Computed values

cubic BAs (space group F4̄3m, No. 216)
functional: the study of doping limits (r²SCAN, against HSE06's band edges)
lowest Fermi level attainable by p-type doping, referenced to the VBM: -0.98 eV
n-type doping limit (E_CBM − E_F): -0.20 eV